Computed values

* Ga2SiO5 [Pnma], -1% biaxial strain parallel to (010): MACE-MPA-0 (machine-learned potential) energy relative to the unstrained cell 1.529 meV/atom, mean in-plane stress, positive in tension -2.109 GPa
* ZrSiO4 [F-43m], (110) biaxial strain, ε∥ = -1.5%, ε⊥ = 0: rigid-ion Morse (force field) energy relative to the unstrained cell 8.014 meV/atom, mean in-plane stress, positive in tension -3.611 GPa